Calculated properties

ZnSc2S4 (Fd-3m) (element: Zn) was studied in r²SCAN, where its mean screening shift of the Zn 2p3/2 core level equals 1.16 eV.